1. orthorhombic Sn6CuY2 (111) surface (Cmmm): DFT (r2SCAN) work function 3.93 eV